Calculated properties

Crystal  Space group  Case  Functional  Remark  Result
AlInN$_7$Sc$_5$  #8  neutral point defect v$_\text{Sc}$ (site 4 of 5), 28-atom cell  GGA-PBEsol  -  mean outward shift of the defect site's first shell of neighbours 0.126 Å; largest shift of a host atom 0.183 Å
As$_6$Ga$_5$In  #25  neutral point defect v$_\text{As}$ (site 3 of 4), 24-atom cell, from the pure elements  GGA-PBEsol  -  formation energy 2.6 eV
SiGe  Cm  neutral Ge vacancy (next to 2 Ge and 2 Si), 30-atom cell, Ge-rich  optB86b-vdW  doubtful: it includes the strain energy of another functional's geometry  formation energy 2.9 eV
GaInSSe  #160  -  LDA  -  formation energy -0.6 eV/atom
O$_8$Ti$_3$Zn$_2$  #166  (0001) slab, 4.7 Å film  GGA-PBEsol  -  ionization potential 6.5 eV
TiNb5C3N3  Cm  O substituting for C (site 2 of 3), 11.1% O  GGA-PBEsol  -  density of states within about 0.4 eV of the Fermi level 0.425 states/eV per atom
Au$_2$O$_3$  #43  point defect N$_\text{O}$ (2-fold site), 8.33% N  GGA-PBE  -  net spin moment of the cell 1 μB; largest spin moment on one atom 0.583 μB
MgCdSn2O6  R3  -  GGA-PBEsol  -  hole mass (harmonic mean over directions) 1.936 m_e; energy of mixing from MgSnO3 and CdSnO3 in the R32 structure -2.713 meV/atom
FeMn  #123  (101) slab, 15.8 Å film  GGA-PBEsol  doubtful  surface energy 3.0 J/m2
GeTe  -  (11-20) film, about 8 Å thick, with Sn for the outermost Ge  rev-vdW-DF2  -  mean distance to the nearest neighbour 2.903 Å; height between the outermost atoms 6.671 Å; distance from a replaced site to the nearest atom of the rest of the film 2.956 Å
PtGeSb2Te5  P3m1  -  LDA  -  formation energy -0.1 eV/atom
MoSe$_2$Te$_4$W$_2$  -  2D sheet  GGA-PBEsol  -  electron affinity 3.6 eV
Cd$_2$HgS$_2$Se$_3$Zn$_2$  #8  -  GGA-PBEsol  -  hole mass (harmonic mean over directions) 0.176 m_e; energy of mixing from Cd2HgZn2S5 and Cd2HgZn2Se5 in the Cm structure -0.650 meV/atom
BN  #187  2D sheet, 3 layers  rev-vdW-DF2  -  ionization potential 6.0 eV
In$_2$SSe  #160  2D sheet, 3 layers  optB88-vdW  doubtful  ionization potential 5.8 eV
O$_4$TaV  #65  (010) slab, 10.0 Å film  MACE-MPA-0 (machine-learned potential)  -  surface energy 0.5 J/m2
AgAuLi$_7$N$_3$  #160  -  PET-MAD-S 1.6 (machine-learned potential)  -  formation energy -0.4 eV/atom
AsCNb$_2$ MAX phase  -  point defect B$_\text{C}$, 1 in 8  r²SCAN  -  density of states within about 0.4 eV of the Fermi level 0.320 states/eV per atom
KYS2  R-3m  As substituting for S, 12.5% As  GGA-PBE  -  net spin moment of the cell 0.940 μB; largest spin moment on one atom 0.278 μB
Al$_2$GaInO$_6$  #146  -  SevenNet-l3i5 (machine-learned potential)  -  shear modulus (Hill average) 98.63 GPa; Young's modulus (Hill average) 252.8 GPa; elastic constant C11 367.5 GPa; elastic constant C12 155.2 GPa; elastic constant C13 100.7 GPa; elastic constant C33 306.8 GPa
A15 GaNb$_3$  #223  -  r²SCAN  -  density of states within about 0.4 eV of the Fermi level 1.203 states/eV per atom
tetragonal Ba$_2$Cu$_3$O$_6$Y  #123  (101) slab, 11.1 Å film  PW91  -  work function 3.8 eV
Cl$_3$Y  #12  2D sheet, 1 layer  GGA-PBE  -  calculated smallest direct gap 4.997 eV
Hf$_3$O$_8$Sn  #156  neutral point defect v$_\text{O}$ (site 4 of 4), 36-atom cell  LDA  -  mean outward shift of the defect site's first shell of neighbours -0.340 Å; largest shift of a host atom 0.446 Å